HfOF2 (amorphous), reaction Hf(py)2* + 4 F* → Hf vacancy + HfF4(py)2(g) (py = pyridine) at a top Hf atom (originally bonded to 6 F), 1.39 nm² cell / r2SCAN+rVV10 (remark: not checked against measurements; a state may be metastable; one site of one small amorphous model) / E_des of the etch product: 3.92 eV
hafnium metal [P63/mmc], vacancy-assisted Sb migration, on Hf's site, paired with a vacancy of Hf / optB86b-vdW on r2SCAN geometries (remark: not checked against measurements) / migration energy in the (001) plane: 0.92 eV / upper bound on the 3D migration barrier: 1.12 eV / highest transition-state energy among the impurity hops, referenced to the ground-state impurity–vacancy complex: 0.88 eV / vacancy–solute binding energy, positive for attraction: 0.25 eV
metallic rhodium [Fm-3m], (13 11 -1) surface, unreconstructed, vicinal to (110) / LDA on rescaled PBEsol geometries (remark: not checked against measurements) / E_vac − EF: 4.96 eV
bare NiAl(110) surface, ordered monolayer of the thiol C18H38S (R-SH → RS* + ½ H2, R = octadecyl), 3.46 molecules per nm², 2 per cell / rev-vdW-DF2 (remark: not checked against measurements) / reaction energy per molecule relative to the uncoated surface and gas-phase molecules (negative = favorable): -2.62 eV / monolayer formation energy per unit area from the uncoated surface and the gas (negative if favourable): -9.1 eV/nm² / Φ_bare: 4.91 eV
a-Al2O3 with 7.2 F atoms/nm², etch step *AlF2 + *O + HF(g) + H2O(g) → *AlF2-F + *O-H + H2O(g), where F is shared with Al (HF splitting its H-F bond over AlF2 and O, with H2O as the proton's relay), at a site with one Al that starts bonded to F at 1.65, F at 1.72, O at 1.79 and O at 1.82 Å, 1.11 nm² cell / r2SCAN+rVV10 (remark: not checked against measurements; a higher saddle may lie on the way; one patch of a glass that a learned potential made; one site of one small amorphous model; other bonds change too; the barrier may be largely the molecule's release from another site; the molecule first splits at other atoms; the saddle covers only a later part of the step; the surface is metastable, as it has a lower form) / energy barrier from the adsorbed reactants to the transition state: 0.57 eV / saddle-point energy relative to the separated-reactant asymptote: -1.71 eV
TiSi2 [Cmcm], C trapped at a vacancy of Ti, C next to 3 Si and 2 Ti, including the vacancy's formation, C taken from CH4 with release of H2, removed Ti referred to the pure element / r²SCAN (remark: not checked against measurements) / solution energy without ZPE correction: 6.08 eV / ZPE-corrected solution energy: 5.54 eV
reaction 3 Al(C2H5)3(g) + RhF6(g) → RhAl(s) + 2 AlF3(g) + 9 C2H4(g) + 9/2 H2(g) / CCSD(T) with measured sublimation enthalpies and rev-vdW-DF2's formation energy of the solid / reaction enthalpy ΔH at T = 298 K: -13.88 eV
Ti-substituted InP (F-43m, 3.12% Ti occupancy on the In site, 6.1×10²⁰ cm⁻³), periodic array of neutral dopants, at the undoped r2SCAN+rVV10 lattice, site symmetry -42m, no spin-orbit coupling / r²SCAN (remark: not checked against measurements; another form is close in energy, and other methods may prefer it; one dopant per cell can't show mixed charge states) / no. of free carriers per dopant (host conduction or valence band): 0.00
monoclinic ZrO2 [P21/c], Cd on Zr's site, charge -1, spin 1/2, about C1 symmetry, nucleus: Zr with 7 O at 2.10 to 2.17 Å, 2.1 Å from the atom with the most spin / HSE06 (remark: this charge is never the stable one; the isotropic part is numerically unsure by about 3 MHz; the isotropic part lacks core polarization) / ⁹¹Zr principal hyperfine coupling constant of smallest magnitude: 12.0 MHz / intermediate-magnitude principal value of the ⁹¹Zr hyperfine tensor: 12.9 MHz / largest-magnitude principal value of the ⁹¹Zr hyperfine tensor: 13.7 MHz
(10-10) surface of AlN with one NH2 group bonded to each outermost aluminum and one hydrogen atom to each outermost nitrogen, band of the rock of CH3 bonded to N (mixed with the antisymmetric N-C stretch of CH3 bonded to N; the 3rd highest in wavenumber of 3 such; 6 modes per cell) at the reacting site after the step N-H* + Hf(NMe2)4 → N-Hf(NMe2)3* + HNMe2, 0.9 nm² cell / r2SCAN+rVV10 (remark: noisy force constants; the product may have lower forms) / harmonic wave number of the lowest-energy mode in the band: 1070 cm^-1 / ν̃_harm of the band's highest-wavenumber component: 1107 cm^-1
otherwise H-covered Si(110), reaction SiHCl3(g) → SiHCl2* + Cl* (dissociative adsorption) at two top atoms that face each other across a trough (bare Si and bare Si), 1.25 nm² cell / rev-vdW-DF2//r2SCAN+rVV10 (remark: r2SCAN+rVV10 missed its lab check on barriers) / activation barrier from the adsorbed state: 0.13 eV / ΔETS with reactants at infinite separation as reference: -0.17 eV / activation energy for the back reaction: 2.06 eV / overall activation energy, largest rise from any state to a later one: 0.13 eV
rutile stannic oxide, N_{O}–Sb_{Sn} pair, charge +1, spin 1/2, about Cs symmetry, nucleus: Sb with 5 O at 1.98 to 2.01 Å and 1 N at 2.07 Å, part of the defect, 2.07 Å from the atom with the most spin / PBEsol on HSE06 geometries / e²qQ/h for ¹²¹Sb: 117 MHz / Voronoi spin population of the atom: -0.005 electrons
CH3CHCHC adsorbed on Al/Cu-terminated η2-CuAl(001) (axes b < c < a) / rev-vdW-DF2 / minimum bond length from adsorbed-species carbon to surface aluminum: 1.91 Å / minimum bond length from adsorbed-species carbon to surface copper: 2.07 Å / longest C-C bond length in the adsorbate: 1.51 Å / length of the C–H bond in the adsorbed state: 1.10 Å
O adsorbed on clean ZrN(100), coverage 2.4 nm⁻², removal of one surface atom as ZrO2(g), 0.84 nm² cell / r2SCAN+rVV10 (remark: not checked against measurements; a rebuilt layer, which a real surface needn't reach; an upper bound) / energy of removal at the most favourable site found, using surface ligands where any are needed: 7.21 eV
interstitial O in a-InGaZnO4 at a reduced density of 4.75 g/cm³, charge -2, as an oxide ion, with O bonded to Ga at 2.05 Å, Ga at 2.12 Å, Zn at 2.13 Å, In at 2.15 Å, In at 2.47 Å / r²SCAN (remark: a learned potential made the glass) / ω_max of the defect (harmonic, host fixed): 479 cm^-1 / Bader charge of that O: -1.34 e
α-quartz SiO2 [P3221], C on O's site next to Hf on Si's site, in its lowest form at each charge / DD-r2SCAN (remark: depends on the cell's size; not checked against measurements) / charge-state +1 relaxation volume, Fermi level pinned to the valence band edge: 13.8 Å3 / defect relaxation volume in charge state +1 at EF = E_CBM: 34.5 Å3
diffusion of the pair of substitutional S and a vacancy on Si sites along the coincidence interface of tetragonal MoSi2(110) with Si-terminated 3C-SiC(111), matched at 4:9 surface cells, rotated by 0.1°, SiC strained by -2% and -2.3% / r²SCAN (remark: this method missed its lab check; an idealized interface) / E_segr vs the same defect in bulk MoSi2 (<0 = bound): -2.12 eV
decomposition of SiHCl3* to SiHCl2* + Cl* over silicon-terminated tetragonal MoSi2(112) with preadsorbed iodine (5.6 atoms/nm²), 1.24 nm² cell / r2SCAN+rVV10//rev-vdW-DF2 (remark: not checked against measurements; the surface itself rearranges; the layer rearranges into a higher form than its reference, and a lower one may exist; the search may have missed a lower arrangement of the layer) / energy change of the surface reaction, each species adsorbed on its own: 0.56 eV
MgZnO2:W (space group Pmc2₁) with W substituting 12.5% of Mg, [W_Mg] = 2.6×10²¹ cm⁻³, ordered alloy, periodic array of neutral dopants, at the undoped r2SCAN lattice, no spin-orbit coupling / TASK on r2SCAN geometries (remark: not checked against measurements; the host is distorted throughout the cell) / calculated mean energy of the minority-spin in-gap impurity band above the valence band maximum: 2.45 eV / calculated low-energy edge of the spin-minority impurity band (IB) in the forbidden gap, measured from the VB top: 2.12 eV / calculated energy from the top of the valence band to the top of the minority-spin impurity band within the bandgap: 2.58 eV / minority-spin in-gap impurity band filling: 100 % / W-projected weight of the in-gap impurity band (minority spin): 21 % / in-gap IB weight on the NN atoms of W (minority spin, ↓): 14 %
MoN [Pnma], Os migration by the vacancy mechanism, on Mo's site, paired with a vacancy of Mo, axes b < c < a, rich limits set by the pure elements or spontaneous vacancies, ignoring other compounds / r²SCAN (remark: this method missed its lab check; the perfect host can distort, which makes this less sure; diffusion in real samples may be far faster) / diffusion activation energy at the equilibrium vacancy concentration under Mo-rich conditions: 3.52 eV / diffusion activation energy at the equilibrium vacancy concentration under N-rich conditions: 2.50 eV
an O vacancy near the interface of amorphous HfO2 on amorphous Al2O3, 1.9 Å into the amorphous HfO2 from interface 1, at a site bonded to 3 Hf / HISS (remark: one site in one model; the defect moves or rebonds away from this site; a lower structure may be missing; the same calculation in HSE06 missed its lab check) / thermodynamic charge-state transition energy (+2/-2) measured from the valence band top of amorphous HfO2: 5.26 eV
S-substituted SiGe (F-43m, 1.56% S occupancy on the Si site, 3.7×10²⁰ cm⁻³), ordered alloy, periodic array of neutral dopants, at the undoped r2SCAN lattice, site symmetry -43m, no spin-orbit coupling / TASK on r2SCAN geometries (remark: not checked against measurements; another form is close in energy, and other methods may prefer it; its carriers are neither clearly free nor bound) / ΔE_VBM (doped minus undoped, host cores aligned): -0.050 eV / retained spectral weight at the valence band maximum (VBM): 97 % / S character of the VBM: 0.8 %
beta-gallia, point defect K_{Ga}, charge -1, spin 1/2, on the Ga site with 6 O at a mean 2.00 Å, about C1 symmetry, nucleus: Ga with 6 O at 1.94 to 2.08 Å, 4.13 Å from the atom with the most spin / DD-PBE0 on HSE06 geometries (remark: this charge is never the stable one) / ⁶⁹Ga quadrupole coupling constant: 11.0 MHz / Voronoi spin population of the atom: 0.001 electrons
MgZnO2:Ce (space group Pmc2₁) with Ce substituting 12.5% of Mg, [Ce_Mg] = 2.6×10²¹ cm⁻³, ordered alloy, periodic array of neutral dopants, at the undoped r2SCAN lattice / r²SCAN (remark: not checked against measurements) / mean linear strain ε_lin if the fixed-cell constraint were released: 1.583 % / relative change in the a lattice constant if the cell were allowed to relax: 2.159 % / strain along the b axis on full cell relaxation: 1.264 % / c-axis lattice strain upon cell relaxation: 1.327 % / Δa/a per unit doping concentration: 5.98 Å3 / calculated change in Eg due only to the lattice strain from the dopants: -0.134 eV